Calculations on a (100)-oriented surface of ZrSr6O8 in Fm-3m, cubic with r2SCAN meta-GGA yield a surface energy of 0.66 J/m2.
Calculations on a (001)-oriented surface of ThLa4Sb5 in I4/m, tetragonal with r2SCAN meta-GGA yield a surface energy of 0.57 J/m2.
Calculations on a (001)-oriented surface of InAgGeS4 in I-4, tetragonal with r2SCAN+rVV10 (remark: may be polar) yield a surface energy of 0.67 J/m2.
Calculations on a (01-18)-oriented surface of Nb2HfC2 in R-3m, rhombohedral with r2SCAN meta-GGA yield a surface energy of 2.42 J/m2.
With r2SCAN+rVV10, we obtain for the (001) surface of V6O11 in P-1 a surface energy of 1.34 J/m2.
With r2SCAN+rVV10, we obtain for a (110)-oriented surface of ordered Cd0.25Zn0.75S in P-43m, cubic a surface energy of 0.65 J/m2.
With r2SCAN meta-GGA, we obtain for a (001)-oriented surface of orthorhombic perovskite yttrium orthoscandate a surface energy of 1.50 J/m2.
With r2SCAN meta-GGA, we obtain for a (001)-oriented surface of GaNb4C2 in Cmcm, orthorhombic a surface energy of 2.37 J/m2.